{"compound": "TaGeSi", "space_group": "P3212", "method": "PBEsol", "density of states N(E) averaged over approximately EF ± 0.4 eV [states/eV per atom]": 0.321}
{"compound": "Ti2CSn MAX phase", "space_group": "P63/mmc", "system": "neutral Ti vacancy, 32-atom cell", "method": "PBE", "density of states N(E) averaged over approximately EF ± 0.4 eV [states/eV per atom]": 0.408}
{"compound": "triclinic Hf7ZrCN7", "space_group": "P1", "system": "O at the N position (O_N) (site 4 of 7), substitution level 1/14", "method": "PBEsol", "density of states N(E) averaged over approximately EF ± 0.4 eV [states/eV per atom]": 0.236}
{"compound": "tetragonal cupric oxide", "space_group": "P42/mmc", "system": "neutral Cu vacancy (V_Cu), simulation box of 32 atoms", "method": "MS2", "density of states N(E) averaged over approximately EF ± 0.4 eV [states/eV per atom]": 0.506}
{"compound": "cubic HfZrW4", "space_group": "F-43m", "method": "PBE", "density of states N(E) averaged over approximately EF ± 0.4 eV [states/eV per atom]": 0.479}
{"compound": "hexagonal NbWO4", "space_group": "P-6m2", "system": "neutral O vacancy (V_O) (next to 3 W), simulation box of 24 atoms", "method": "LDA", "remark": "doubtful", "density of states N(E) averaged over approximately EF ± 0.4 eV [states/eV per atom]": 0.345}
{"compound": "trigonal NbMoSSe3", "space_group": "P3m1", "system": "neutral Se on the S site (Se_S), simulation box of 24 atoms", "method": "LDA", "remark": "doubtful", "density of states N(E) averaged over approximately EF ± 0.4 eV [states/eV per atom]": 0.383}
{"compound": "cubic palladium diselenide", "space_group": "Pa-3", "method": "PBEsol", "remark": "doubtful: the average over energy may be far from the value at the Fermi level itself, and can even change the other way", "density of states N(E) averaged over approximately EF ± 0.4 eV [states/eV per atom]": 0.554}
{"compound": "orthorhombic Ta3NbC4", "space_group": "Cmmm", "system": "Cl at the C position (Cl_C) (next to 1 Nb and 5 Ta), substitution level 1/16", "method": "vdW-DF", "density of states N(E) averaged over approximately EF ± 0.4 eV [states/eV per atom]": 0.355}
{"compound": "tetragonal ScVSi2S2", "space_group": "P4mm", "system": "neutral Si on the vanadium site (Si_V), simulation box of 24 atoms", "method": "revPBE", "density of states N(E) averaged over approximately EF ± 0.4 eV [states/eV per atom]": 0.313}
{"compound": "cubic Co2CrSi", "space_group": "Fm-3m", "system": "neutral Co vacancy (V_Co), simulation box of 32 atoms", "method": "PBE", "density of states N(E) averaged over approximately EF ± 0.4 eV [states/eV per atom]": 0.651, "spin polarization near EF [%]": 82.28, "net spin magnetisation per cell [μ_B]": 29, "max. atomic spin moment ms [μ_B]": 2.073}
{"compound": "rhombohedral Co3NiGeSi3", "space_group": "R3", "system": "Ga at the Ge position (Ga_Ge), substitution level 1/4", "method": "r²SCAN+SOC", "density of states N(E) averaged over approximately EF ± 0.4 eV [states/eV per atom]": 0.311}
{"compound": "tetragonal HfTiN2", "space_group": "P4/mmm", "system": "C at the N position (C_N) (next to 2 Hf and 4 Ti), substitution level 1/16", "method": "PBEsol", "density of states N(E) averaged over approximately EF ± 0.4 eV [states/eV per atom]": 0.379}
{"compound": "orthorhombic CoNiAs2", "space_group": "Pmma", "method": "LAK", "density of states N(E) averaged over approximately EF ± 0.4 eV [states/eV per atom]": 0.545}
{"compound": "TaNbC2", "space_group": "P-6", "system": "N substituting for C (next to 3 Nb and 2 Ta), 5.56% N", "method": "PBE", "remark": "doubtful: the cells may differ in a second way, such as a distortion that only some of them made, so their differences needn't come from the stated change", "density of states N(E) averaged over approximately EF ± 0.4 eV [states/eV per atom]": 0.478}
{"compound": "NaAlGe", "space_group": "P4/nmm", "method": "PBEsol", "density of states N(E) averaged over approximately EF ± 0.4 eV [states/eV per atom]": 0.166}
{"compound": "NiAs-type vanadium phosphide", "space_group": "P63/mmc", "method": "WC", "density of states N(E) averaged over approximately EF ± 0.4 eV [states/eV per atom]": 0.622}
{"compound": "trigonal WSiC2", "space_group": "P3m1", "system": "neutral C on the W site (C_W) (site 2 of 2), simulation box of 32 atoms", "method": "PBE", "density of states N(E) averaged over approximately EF ± 0.4 eV [states/eV per atom]": 0.299}
{"compound": "monoclinic PtNiGe2", "space_group": "P21/c", "method": "PBE", "density of states N(E) averaged over approximately EF ± 0.4 eV [states/eV per atom]": 0.297}
{"compound": "PtAs", "space_group": "P63/mmc", "method": "r²SCAN+rVV10", "density of states N(E) averaged over approximately EF ± 0.4 eV [states/eV per atom]": 0.458}
{"compound": "monoclinic Pd3Sb2Se2", "space_group": "C2/m", "method": "PBE", "density of states N(E) averaged over approximately EF ± 0.4 eV [states/eV per atom]": 0.341}
{"compound": "NiAs", "space_group": "Cmc21", "method": "PBEsol", "density of states N(E) averaged over approximately EF ± 0.4 eV [states/eV per atom]": 0.552}
{"compound": "A15 trivanadium silicide", "system": "As at the Si position (As_Si), with 12.5% arsenic", "method": "PBE", "remark": "doubtful", "density of states N(E) averaged over approximately EF ± 0.4 eV [states/eV per atom]": 1.109}
{"compound": "hexagonal NbWS2Se2", "space_group": "P-6m2", "system": "Mo at the W position (Mo_W), substitution level 1/4", "method": "LDA", "remark": "doubtful", "density of states N(E) averaged over approximately EF ± 0.4 eV [states/eV per atom]": 0.403}